Computed values

A Si atom (bonded to 2 H and 2 N, and to O of the surface) of intact adsorbed SiH2(NEt2)2 on clean (100) surface of MgO (coverage = 0.57/nm2) was studied in r2SCAN+rVV10, where its smallest bonded Si–H distance equals 1.55 Å, its maximum bond distance r$_{max}$(Si–H) equals 1.56 Å, its d_Si-N equals 1.81 Å, its adsorbate–surface Si–O bond length equals 1.73 Å and its z coordinate relative to the highest non-hydrogen atom of the slab without adsorbate equals 1.9 Å.
Within r2SCAN+rVV10, a Si atom (bonded to 2 H and 2 N, and to O of the surface) of intact adsorbed SiH2(NHtBu)2 on clean m-HfO$_2$($\bar{1}$11) (coverage = 0.76/nm2) (remark: at best metastable, as a reacted form is lower) is found to have a smallest bonded Si–H distance of 1.49 Å, a maximum bond distance r$_{max}$(Si–H) of 1.68 Å, a smallest bonded Si–N distance of 1.79 Å, a maximum bond distance r$_{max}$(Si–N) of 1.85 Å, an adsorbate–surface Si–O bond length of 1.74 Å and a z coordinate relative to the highest non-hydrogen atom of the slab without adsorbate of 1.2 Å.